{"formula": "YCoGe2", "sg": "Cmcm, no. 63", "case": "r2SCAN structure, axes c < a < b", "xc": "LAK + Boltzmann transport with a constant mean free path", "remark": "the same calculation in r2SCAN missed its lab check; so anisotropic that a polycrystal's value can lie far from the mean", "ordinary Hall coefficient for B ∥ a and ωcτ ≪ 1 at 295 K (RH < 0 for electrons) [×10⁻¹⁰ m³/C]": 2.95, "ordinary low-field Hall coefficient RH for B ∥ b at 295 K (negative for electrons) [×10⁻¹⁰ m³/C]": 0.533, "ordinary weak-field Hall coefficient at 295 K with the field along the c axis (negative for electron-like carriers) [×10⁻¹⁰ m³/C]": 1.25, "ordinary RH at 295 K (low-field limit, directional average, negative if electron-like) [×10⁻¹⁰ m³/C]": 1.58}
{"formula": "WAl4", "sg": "Cm, no. 8", "case": "r2SCAN structure, axes c < a < b", "xc": "HSE06 + Boltzmann transport with a constant mean free path", "remark": "the same calculation in r2SCAN missed its lab check; the mean Hall coefficient's sign depends on the scattering that is assumed; so anisotropic that a polycrystal's value can lie far from the mean", "ordinary RH at 295 K (low-field limit, directional average, negative if electron-like) [×10⁻¹⁰ m³/C]": 3.45}
{"formula": "Rh3Se8", "sg": "R-3, no. 148", "case": "r2SCAN structure", "xc": "r2SCAN+SOC + Boltzmann transport with a constant relaxation time", "remark": "the same calculation in r2SCAN missed its lab check on Hall coefficients for a constant mean free path; so anisotropic that a polycrystal's value can lie far from the mean", "ordinary Hall coefficient for B ∥ a and ωcτ ≪ 1 at 295 K (RH < 0 for electrons) [×10⁻¹⁰ m³/C]": -4.63, "ordinary weak-field Hall coefficient at 295 K with the field along the c axis (negative for electron-like carriers) [×10⁻¹⁰ m³/C]": -12.3, "ordinary RH at 295 K (low-field limit, directional average, negative if electron-like) [×10⁻¹⁰ m³/C]": -7.19}
{"formula": "orthorhombic CuS", "case": "r2SCAN structure, axes a < b < c", "xc": "PBEsol + Boltzmann transport with a constant relaxation time", "remark": "the same calculation in r2SCAN missed its lab check on Hall coefficients for a constant mean free path; so anisotropic that a polycrystal's value can lie far from the mean", "ordinary Hall coefficient for B ∥ a and ωcτ ≪ 1 at 295 K (RH < 0 for electrons) [×10⁻¹⁰ m³/C]": 2.63, "ordinary low-field Hall coefficient RH for B ∥ b at 295 K (negative for electrons) [×10⁻¹⁰ m³/C]": 3.92, "ordinary weak-field Hall coefficient at 295 K with the field along the c axis (negative for electron-like carriers) [×10⁻¹⁰ m³/C]": 6.61, "ordinary RH at 295 K (low-field limit, directional average, negative if electron-like) [×10⁻¹⁰ m³/C]": 4.38}